At the BEEF-vdW level, Al6P5Sb in C2 (remark: doubtful: it includes the strain energy of another functional's geometry) shows a heat of formation of -0.5 eV per atom. At the TM level, a neutral O vacancy (site 1 of 3) in Mn4SnO8 in C2/m (26-atom cell) (remark: not the ground state) shows a total spin magnetic moment of the cell of 32 μ_B and a largest atomic spin magnetic moment of 3.733 μ_B. At the LDA level, Cd2Ga8P8SeS in Pm (remark: doubtful: it includes the strain energy of another functional's geometry) shows a heat of formation of -0.4 eV per atom. According to PBEsol, a neutral Pd vacancy (8-fold site) in LaPd4Zn in Cmmm (36-atom cell) has a density of states within about 0.4 eV of the Fermi energy of 0.385 states/eV per atom. At the PBEsol level, a (110) slab of tetragonal Ti2MoSb in P4/mmm (7.2-Å-thick slab) shows a vacuum work function of 4.4 eV. At the r2SCAN+SOC level, cubic HfIrSn in F-43m shows a theoretical band gap Eg of 0.0 eV. At the EV93 level, tetragonal Fr2KNiF6 in I4/mmm shows a largest atomic spin magnetic moment of 0.793 μ_B. At the LDA+U level, a (010) slab of monoclinic TiVO4 in P2_1/m (11.0-Å-thick slab) shows an EA of 4.9 eV. At the HSEsol level, a (110) slab of cubic RuPdGa2 in Fm-3m (10.7-Å-thick slab) (remark: doubtful: it includes the strain energy of another functional's geometry) shows a specific surface energy of 1.5 J/m2. According to HSE03, orthorhombic Ag4Al3 in Immm has a theoretical band gap Eg of 0.0 eV. At the r2SCAN level, a Fe-for-vanadium substitution in CsCl-type VRu (25% Fe doping) shows a density of states within about 0.4 eV of the Fermi energy of 0.936 states/eV per atom, a spin polarisation near the Fermi level of 20.82 %, a total spin magnetic moment of the cell of 5.75 μ_B and a largest atomic spin magnetic moment of 3.395 μ_B. According to PBEsol, orthorhombic Ga5AlAs4Sb2 in Pmm2 has a theoretical widest band gap in the vicinity of the Fermi level of 0.205 eV and a theoretical energy of the lowest unoccupied state relative to the highest occupied state of 0.205 eV. According to r2SCAN, a neutral vacancy on the O sublattice (site 5 of 5) in monoclinic V2O5 in Cc (in the vanadium-rich limit, using a cell of 28 atoms) has an energy of formation of -1.7 eV. At the PBEsol+D3 level, orthorhombic ordered CdSe0.2Te0.8 in Imm2 (remark: doubtful: it includes the strain energy of another functional's geometry) shows a heat of formation of -0.3 eV per atom. According to WC, tetragonal LaCdIn2Al4 in P4/mmm has an atomic volume of 23 Å3/atom. At the HSE12s level, an Au-for-Ag substitution (next to 6 Ag and 6 Co) in triclinic Co5Ag3 in P1 (site fraction 1/12) (remark: doubtful: the cells may be in different spin or electronic states, so their differences needn't come from the stated change) shows a density of states within about 0.4 eV of the Fermi energy of 0.229 states/eV per atom, a spin polarisation near the Fermi level of -11.99 %, a total spin magnetic moment of the cell of 43.5 μ_B and a largest atomic spin magnetic moment of 2.487 μ_B.